Q: What does LAK on r2SCAN geometries give for an O atom (bonded to 1 In and 3 Zn; 2.94 Å from the defect) at an O vacancy holding two H (charge +2; as one H on metal and a hydroxyl; the missing O was bonded to 4 Zn; nearest metals Zn at 1.9 Å, Zn at 1.9 Å, Zn at 2.1 Å, Zn at 3.2 Å and Zn at 3.4 Å) in amorphous indium-zinc oxide (1:3 In:Zn) (remark: such values missed their lab check; a learned potential made the glass)?
A: The ¹⁷O C_Q is 2.93 MHz.

Task: estimate the HSE06 on r2SCAN geometries result for an O atom (bonded to 1 In and 3 Zn; 3.75 Å from the defect) at interstitial H (charge -1; as a hydroxyl; nearest metals Zn at 2.3 Å, Zn at 2.3 Å, Zn at 2.6 Å, In at 2.6 Å and In at 2.6 Å) in amorphous indium-zinc oxide (1:5 In:Zn) (remark: such values missed their lab check; a learned potential made the glass; metals trap two of the electrons, and in HSE06 such forms are almost never as stable as charge +1).
Answer: ¹⁷O C_Q 1.85 MHz

Q: What does r²SCAN give for an O atom (bonded to 2 In and 1 Ga; 2.63 Å from the defect) at an O vacancy with one H 3.4 Å away (charge -1; as H on metal; the missing O was bonded to 2 In, 1 Ga and 1 Zn; the metals nearest to the vacant site are In at 1.5 Å, In at 1.8 Å, In at 2.6 Å, In at 2.8 Å and Ga at 3.4 Å) in amorphous multicomponent oxide with In, Ga and Zn cations in a mole ratio of 2:3:1 (remark: such values missed their lab check; a learned potential made the glass; metals trap two of the electrons, and in HSE06 such forms are almost never as stable as charge +1)?
A: The ¹⁷O C_Q is 4.08 MHz and the EFG asymmetry parameter η is 0.69.

Task: estimate the r²SCAN result for an O atom (bonded to 3 In; 2.82 Å from the defect) at an O vacancy (charge +2; the missing O was bonded to 3 In and 1 Ga; nearest metals Ga at 2.2 Å, In at 2.3 Å, In at 2.8 Å and Ga at 3.9 Å) in amorphous In-Ga-Zn oxide (In:Ga:Zn = 10:1:1) (remark: such values missed their lab check; a learned potential made the glass; includes a lasting rearrangement of the glass).
Answer: ¹⁷O C_Q -4.74 MHz and EFG asymmetry parameter η 0.79

Task: estimate the HSE06 on r2SCAN geometries result for an O atom (bonded to 1 In, 1 Ga and 1 Zn; to 1 In, 1 Ga and 2 Zn without the defect; 2.39 Å from the defect) at an O vacancy holding one H (charge +1; as H on metal; the missing O was bonded to 2 In and 2 Zn; nearest metals Zn at 1.9 Å, Zn at 2.0 Å, In at 2.2 Å, In at 2.4 Å and Ga at 3.3 Å) in amorphous multicomponent oxide with In, Ga and Zn cations in a mole ratio of 5:1:3 (remark: such values missed their lab check; a learned potential made the glass; the sign means little, as η is near 1).
Answer: ¹⁷O C_Q -4.02 MHz

Q: What does LAK on r2SCAN geometries give for an O atom (bonded to 2 In and 2 Zn; 3.47 Å from the defect) at interstitial H (charge +1; as a hydroxyl; nearest metals In at 2.6 Å, In at 2.6 Å, In at 2.6 Å, Ga at 2.7 Å and In at 2.8 Å) in amorphous multicomponent oxide with In, Ga and Zn cations in a mole ratio of 3:1:1 (remark: such values missed their lab check; a learned potential made the glass; includes a lasting rearrangement of the glass)?
A: The ¹⁷O C_Q is 1.86 MHz.

Q: What does LAK on r2SCAN geometries give for an O atom (bonded to 1 In and 3 Zn; 2.61 Å from the defect) at an O vacancy holding two H (charge +2; as one H on metal and a hydroxyl; the missing O was bonded to 2 In and 1 Ga; nearest metals Ga at 1.8 Å, In at 2.3 Å, In at 2.4 Å, Zn at 3.4 Å and Zn at 3.7 Å) in amorphous multicomponent oxide with In, Ga and Zn cations in a mole ratio of 5:1:6 (remark: such values missed their lab check; a learned potential made the glass; the sign means little, as η is near 1)?
A: The ¹⁷O C_Q is 3.72 MHz.

Task: estimate the HSE06 on r2SCAN geometries result for an O atom (bonded to 3 Ga; 3.95 Å from the defect) at an O vacancy (charge +2; the missing O was bonded to 2 In and 1 Ga; nearest metals In at 1.6 Å, Ga at 2.6 Å, In at 2.6 Å, Ga at 3.1 Å and Ga at 3.6 Å) in amorphous indium-gallium oxide (1:2 In:Ga) (remark: such values missed their lab check; a learned potential made the glass; includes a lasting rearrangement of the glass).
Answer: ¹⁷O C_Q 5.70 MHz

Task: estimate the LAK on r2SCAN geometries result for an O atom (bonded to 1 Ga and 2 Zn at 1.81 to 1.93 Å) in amorphous gallium-zinc oxide (1:1 Ga:Zn) (defect-free, quenched sample 3) (remark: such values missed their lab check; a learned potential made the glass; the sign means little, as η is near 1).
Answer: ¹⁷O C_Q -4.46 MHz

Task: estimate the LAK on r2SCAN geometries result for an O atom (of a hydroxyl; neighbours Zn at 2.05 Å (which has 3 O), Zn at 2.08 Å (5 O), Zn at 2.16 Å (5 O); H at 0.968 Å; 0.97 Å from the defect) at interstitial H (charge -1; as a hydroxyl; nearest metals Zn at 2.2 Å, Zn at 2.4 Å, Zn at 2.4 Å, Zn at 2.4 Å and Zn at 2.7 Å) in amorphous gallium-zinc oxide (1:2 Ga:Zn) (remark: such values missed their lab check; a learned potential made the glass; metals trap two of the electrons, and in HSE06 such forms are almost never as stable as charge +1; includes a lasting rearrangement of the glass).
Answer: ¹⁷O C_Q -7.16 MHz and EFG asymmetry parameter η 0.26

Q: What does HSE06 on r2SCAN geometries give for an O atom (bonded to 3 In; 2.74 Å from the defect) at an O vacancy holding two H (charge 0; as two H on metals; the missing O was bonded to 2 In and 2 Ga; nearest metals Ga at 1.6 Å, Ga at 1.9 Å, In at 2.9 Å, In at 3.4 Å and In at 3.5 Å) in amorphous multicomponent oxide with In, Ga and Zn cations in a mole ratio of 3:2:1 (remark: such values missed their lab check; a learned potential made the glass; includes a lasting rearrangement of the glass)?
A: The ¹⁷O C_Q is 6.45 MHz.

Q: What does r²SCAN give for an O atom (bonded to 2 In and 2 Zn; 3.09 Å from the defect) at an O vacancy with one H 3.7 Å away (charge -1; as H on metal; the missing O was bonded to 1 In and 2 Zn; the metals nearest to the vacant site are Zn at 1.7 Å, In at 1.8 Å, Zn at 1.8 Å, Zn at 3.0 Å and In at 3.4 Å) in amorphous In-Zn oxide (In:Zn = 2:1) (remark: such values missed their lab check; a learned potential made the glass; it may ionize in a larger cell; metals trap two of the electrons, and in HSE06 such forms are almost never as stable as charge +1)?
A: The ¹⁷O C_Q is 4.49 MHz and the EFG asymmetry parameter η is 0.10.

Task: estimate the LAK on r2SCAN geometries result for an O atom (bonded to 1 Ga and 3 Zn; 3.31 Å from the defect) at an O vacancy (charge +2; the missing O was bonded to 1 Ga and 3 Zn; nearest metals Zn at 2.2 Å, Zn at 2.4 Å, Zn at 2.8 Å, Ga at 2.9 Å and Ga at 3.1 Å) in amorphous gallium-zinc oxide (1:5 Ga:Zn) (remark: such values missed their lab check; a learned potential made the glass; includes a lasting rearrangement of the glass).
Answer: ¹⁷O C_Q 3.84 MHz

Q: What does HSE06 on r2SCAN geometries give for an O atom (bonded to 1 In, 2 Ga and 1 Zn; 2.90 Å from the defect) at interstitial H (charge +1; as a hydroxyl; nearest metals Ga at 2.3 Å, Zn at 2.4 Å, Zn at 2.5 Å, Zn at 2.5 Å and Ga at 2.9 Å) in low-density non-crystalline InGaZnO4 (mass density 5.53 g/cm³) (remark: such values missed their lab check; a learned potential made the glass)?
A: The ¹⁷O C_Q is -2.25 MHz.

Q: What does r²SCAN give for an O atom (bonded to 2 In, 1 Ga and 1 Zn; 2.62 Å from the defect) at interstitial H (charge -1; as H on metal; nearest metals Zn at 1.7 Å, Zn at 1.8 Å, In at 3.0 Å, Ga at 3.0 Å and In at 3.2 Å) in amorphous multicomponent oxide with In, Ga and Zn cations in a mole ratio of 2:1:2 (remark: such values missed their lab check; a learned potential made the glass; usually not the lowest form at this charge)?
A: The ¹⁷O C_Q is 3.68 MHz and the EFG asymmetry parameter η is 0.18.

Q: What does HSE06 on r2SCAN geometries give for an O atom (bonded to 1 In and 3 Zn; 3.56 Å from the defect) at an O vacancy holding one H (charge +1; as H on metal; the missing O was bonded to 4 Zn; nearest metals Zn at 1.9 Å, Zn at 1.9 Å, Zn at 2.0 Å, Zn at 2.5 Å and Zn at 3.5 Å) in amorphous indium-zinc oxide (1:2 In:Zn) (remark: such values missed their lab check; a learned potential made the glass)?
A: The ¹⁷O C_Q is -1.56 MHz.